WMo2Si6 [C222], -0.8% uniaxial strain along [001]; DFT-PBEsol; calculated band gap: 0.00 eV
ordered SnS0.5Se0.5, 2D sheet; PBE0@PBE; ionization potential: 4.69 eV
Ca2IP [R-3m, #166], +2.4% axial strain along [11-20] at fixed cross-section; PBE+D3(BJ); hole mass (harmonic mean over directions): 0.671 m_e; energy relative to the unstrained cell: 3.906 meV/atom; uniaxial stress, positive in tension: 1.786 GPa
IrSSb [Pmn21, #31]; DFT-r2SCAN (remark: doubtful: it includes the strain energy of another functional's geometry); formation energy: -0.55 eV per atom
ferroelectric lithium metatantalate, +2.4% biaxial strain in (11-20), no Poisson relaxation; DFT-PBEsol; mean electron effective mass: 0.82 electron masses
Al3CoNbTi [Amm2, #38]; DFT-r2SCAN (remark: doubtful: it includes the strain energy of another functional's geometry); formation energy: -0.37 eV per atom
wurtzite ZnO [P63mc]; DFT (LDA); elastic constant C33: 239.1 GPa; elastic constant C44: 37.26 GPa [observed: C33 210.9 GPa (single crystal), C44 44 GPa (hexagonal)]
ordered Ni2Ge0.5Si0.5 [P-6, #174]; DFT-PBEsol; density of states within about 0.4 eV of the Fermi level: 0.408 states/eV per atom